Calculated properties

crystal & case & theory & remark & ²⁹Si isotropic hyperfine coupling constant [MHz] & ²⁹Si dipolar hyperfine coupling T (A∥ = a_iso + 2T) [MHz] \\
\hline
4H-SiC & Mo_Si, 4H polytype, charge +1, spin 1/2, on the quasi-cubic site of Si, about Cs symmetry, nucleus: Si with 4 C at 1.87 to 1.90 Å, 3.08 Å from the atom with the most spin, mean of 2 alike & DD-PBE0 on HSE06 geometries & the isotropic part lacks core polarization & -43.5 & -2.70 \\